HCHO on F-precovered Ru(0001) (11.8 F/nm²), 1.02 nm² cell by optB88-vdW//rev-vdW-DF2 (remark: the same calculation in rev-vdW-DF2 missed its lab check on clean surfaces) -> adsorption energy E_ads (negative = bound) -1.25 eV, adsorption energy relative to that on the clean surface (positive = destabilized) 0.11 eV
Al(CH3)3 on I-precovered Mo(321) (5.4 I/nm²), 1.11 nm² cell by rev-vdW-DF2 (remark: this method missed its lab check on clean surfaces; the layer rearranges into a higher form than its reference, and a lower one may exist; an adsorbed state may be short-lived) -> adsorption energy E_ads (negative = bound) -0.67 eV, adsorption energy relative to that on the clean surface (positive = destabilized) 1.79 eV
SiH(NMe2)3 adsorbed on hydroxylated monoclinic HfO2(001), with 7.6 bridging OH per nm², coverage 0.95 per nm², intact by ωB97M-V//r²SCAN+rVV10 (remark: not checked against measurements) -> adsorption energy (negative if bound) -1.16 eV
HI on Cl-precovered Rh(111) (7.0 Cl/nm²), 1.01 nm² cell by RPBE//rev-vdW-DF2 (remark: the same calculation in rev-vdW-DF2 missed its lab check on clean surfaces; an adsorbed state may be short-lived) -> adsorption energy E_ads (negative = bound) 0.51 eV, adsorption energy relative to that on the clean surface (positive = destabilized) 0.66 eV